Computed values

[DFT-HSE06] HfZr2TiN4 [Pmm2, #25] (remark: doubtful: it includes the strain energy of another functional's geometry): energy relative to the ordered Pmmm structure = -8.353 meV atom⁻¹
[DFT-r2SCAN] Y2ScInN4 [Pmm2]: energy relative to the ordered Pmmm structure = -20.20 meV atom⁻¹
[DFT-HSE06] LaCoInGaBi [P1] (remark: doubtful: it includes the strain energy of another functional's geometry): energy relative to the ordered Pmmm structure = 60.49 meV atom⁻¹
[HISS] VZnHgGa [Pmma, #51] (remark: doubtful: it includes the strain energy of another functional's geometry): energy relative to the ordered Pmmm structure = 21.71 meV atom⁻¹